First-principles data

Calculations on tetragonal Se3W in P-421m, No. 113 with PET-MAD-S 1.6 (machine-learned potential) (remark: doubtful) yield a V/N of 38.7 Å3/atom.